compound, space group, method, net moment [μB/atom]
UCuSb2, P4/nmm, r2SCAN meta-GGA, 0.65
SmAg2Ge2, I4/mmm, DFT (PBEsol), 1.14